threefold-coordinated Ge atom with one dangling bond and three Ge neighbours, near the interface between GeO₂ and Ge(001), 1.5 Å into the Ge from interface 2, total charge +1, reaction: Ge-H → bare Ge + H in a nearby bond
functional: HISS + transition-state theory with a kT/h prefactor
remark: one path at one site in one model; more than one step, with one saddle converged; the products have a lower arrangement; a carrier stays in the bands, so the reacting atoms have another charge; not checked against measurements
log10 of the zero-point-corrected reverse rate per second (at 125 °C): 6.2
log10 of the zero-point-corrected reverse rate per second (at 400 °C): 9.2

Pt (space group Fm3̄m), free-standing 2.94 nm thick (100) film, 15-atomic-layer-thick film
functional: PBEsol
remark: not checked against measurements
excess energy over the bulk crystal (0 K): 0.143 eV/atom
excess energy per nominal surface area (0 K): 2.24 J/m²

CH2N adsorbed on Si-terminated Mo5Si3(110)
functional: RPBE//rev-vdW-DF2
remark: the same calculation in rev-vdW-DF2 missed its lab check
formation energy (against CH4(g), NH3(g) and H2(g)): 1.47 eV

La-decorated O vacancy (2 adjacent Hf replaced with 2 La) in the vicinity of the a-HfO₂-on-a-InGaZn₄O₇ interface, 0.2 Å deep in a-HfO₂, measured from interface 1
functional: HSE06
remark: one site in one model; this method missed its lab check
transition level above valence band of amorphous InGaZn4O7 (+2/0): 1.69 eV

H-covered Si(001)-2×1, reaction SnH4(g) + H* → SnH3* + H2(g) (exchange with a surface group; the two bonds swap partners) at a surface Ge atom next to Ge, 2.36 nm² cell
functional: ωB97M-V//r2SCAN+rVV10
remark: not checked against measurements
activation barrier (from the adsorbed state): 2.19 eV
transition-state energy (relative to the separated reactants): 1.88 eV
reverse barrier (from the adsorbed products): 2.58 eV
overall barrier (largest rise from any state to a later one, desorption included): 2.19 eV

amorphous Al2O3 with 7.2 OH per nm², reaction Mo(CO)6 → Mo(CO)5* + CO at a full inhibitor layer of pyridine (bound by pyridine → pyridine*; 0.9 per nm²), 1.11 nm² cell
functional: HSE06-D3(BJ)//r2SCAN+rVV10
remark: not checked against measurements; one patch of a glass that a learned potential made; the slab has a lower form
transition-state energy (relative to the separated reactants): 0.11 eV
activation barrier (from the adsorbed state): 1.10 eV
reaction energy (from the separated reactants to the adsorbed products): -0.54 eV
reaction energy (from the separated reactants to the separated products): -0.20 eV

surface reaction SiH₂CH₂CHCH₂* → SiHCH₂CHCH₂* + H* on the Si-terminated PtSi(011) surface (axes b < a < c)
functional: optB88-vdW//rev-vdW-DF2
remark: the same calculation in rev-vdW-DF2 missed its lab check
activation barrier from the adsorbed reactant: 0.37 eV

C segregant at the N-terminated Ir(111)/TiN(111) coincidence interface, interfacial solute density of one atom per 1.02 nm², 16:13 surface cells in coincidence at 13.9°, TiN side strained by 0.8% and 0.8%
functional: RPBE
remark: the same calculation in r2SCAN missed its lab check; an idealized interface, with no sites tried inside the TiN
Rice-Wang change in the work of separation per solute atom (negative if embrittling) (solute on the Ir fracture surface): -1.16 eV

Br_S in free-standing monolayer 2H-WS₂
functional: rev-vdW-DF2
remark: a further charge may be stable
most stable charge with Fermi level in mid gap: 1 e

clean (111) surface of rhodium, Cl atom (in ClMoO2; bonded to Mo) of the adsorbed product of the step MoO2Cl2 → MoO2Cl* + Cl*, adsorbate coverage of 1.01 per nm²
functional: r2SCAN+rVV10
remark: the product may have lower forms
bond length Cl-Mo: 2.26 Å
height above the adsorbate-free surface's top heavy atom: 3.7 Å

InGaZnO4 (space group P2/m), vacancy of Zn next to a vacancy of Zn, with its cations ordered, in its lowest form at each charge
functional: r2SCAN
remark: the supercell may bias an open shell's anisotropy; not checked against measurements
lowest principal value of the elastic dipole (positive if it expands the crystal) (charge -1, Fermi level at the valence band top): -8.8 eV
middle principal value of the elastic dipole (positive if it expands the crystal) (charge -1, Fermi level at the valence band top): 4.0 eV
highest principal value of the elastic dipole (positive if it expands the crystal) (charge -1, Fermi level at the valence band top): 4.3 eV

β-Si₃N₄(0001) with surface group densities of 6.0 nm⁻² (OH) and 6.0 nm⁻² (NH), reaction O-H* + RuCpEt(CO)2 → O-RuEt(CO)2* + CpH (RuCpEt(CO)2 = dicarbonyl(cyclopentadienyl)(ethyl)ruthenium), in-plane cell area 1.50 nm², pressure of the gas 10 Pa
functional: transition-state theory on rev-vdW-DF2//r2SCAN+rVV10
remark: this method missed its lab check on sticking probabilities; the slab has a lower form; with estimated vibrations
log10 of the net rate per site in s⁻¹, ignoring competing reactions (150 °C): -13.7
log10 of the net rate per site in s⁻¹, ignoring competing reactions (250 °C): -11.2
log10 of the net rate per site in s⁻¹, ignoring competing reactions (350 °C): -9.6
log10 of the net rate per site in s⁻¹, ignoring competing reactions (450 °C): -8.4